crystal, space group, case, theory, calculated band gap [eV]
La2PdO2, I4/mmm, -, PBEsol, 0.5
zircon-type gadolinium orthovanadate(100), -, 7.2 Å film, HSE06, 4.6